First-principles data

When the (100) surface plane of oP10-CrB4 (outermost layer half a plane of Cr, subsurface B) is calculated with DFT (r2SCAN), the outward relaxation of surface Cr atoms relative to the slab center is -0.08 Å.
When C on Ga's site next to Mg on Ga's site in wurtzite GaN in P63mc is calculated with DFT (r2SCAN), the minimum computed energy of the pair at 4.5 Å relative to the pair at its shortest separation (total charge 0) is 0.37 eV.